- HfTi6C7 in R-3m, at 12 GPa: BLYP calculated band gap 0.00 eV